Computed values

Q: What does r2SCAN give for MnGeO3 perovskite?
A: The net moment is 0.00 μB per atom.

Q: What does DD-r2SCANH with spin-orbit coupling give for Sr2MgPoO6 (R3)?
A: The excess of the least direct gap over the band gap by DD-r2SCANH is 0.24 eV.